Computed values

* a-HfO₂ (6.7 OH/nm²), surface Hf atom (bonded to 6 O, and to F of the adsorbate; 3.1 Å below the adsorbate-free surface's top heavy atom) beside intact adsorbed CF2, surface coverage 0.84 nm⁻²: r²SCAN ΔSCF on r²SCAN+rVV10 geometries (remark: its lab check passed, but had no case like this; one small patch, and a learned potential made the glass; partly dissociated, with a bond stretched by over 18%; its calibration, in a metal, may not carry over; at best metastable, as a reacted form is lower; a bond of the surface opens; less sure for a transition metal in a compound) EB(Hf 4f7/2) (adsorbate-free surface E_vac = 0, calibrated to one experimental line) 20.96 eV